Q: What does DFT (PBEsol) give for ZrSi2O6 in C2?
A: The average distance from the Zr site to its 4 nearest neighbors is 1.952 Å.

Task: estimate the DFT (PBE) result for N4Si2Zr in Cc.
Answer: average distance from the Zr site to its 4 nearest neighbors 2.116 Å

Task: estimate the DFT (PBE) result for the magnesium zirconium oxide MgZrO3 in C2/m.
Answer: average distance from the Zr site to its 4 nearest neighbors 1.980 Å

Q: What does DFT (PBE) give for C10HfSi8Zr in Cm?
A: The average distance from the Zr site to its 4 nearest neighbors is 2.167 Å.

Q: What does DFT (PBEsol) give for C5Si5SnZr in Cm?
A: The average distance from the Zr site to its 4 nearest neighbors is 2.609 Å.

Q: What does r2SCAN meta-GGA give for Ge4Si3Zr in Cm?
A: The average distance from the Zr site to its 4 nearest neighbors is 2.835 Å.

Q: What does r2SCAN meta-GGA give for C2SiZr in Pm?
A: The average distance from the Zr site to its 4 nearest neighbors is 2.225 Å.

Task: estimate the DFT (PBEsol) result for GeO6SiZr in P2.
Answer: average distance from the Zr site to its 4 nearest neighbors 1.946 Å